DFT results

Formula  Space group  Case  Method  Lowest zone-center optical phonon frequency (negative if imaginary) [cm⁻¹]
Al₆Cu₂RhPt₃  I4mm, no. 107  +2% (001) biaxial strain  PBEsol  20.44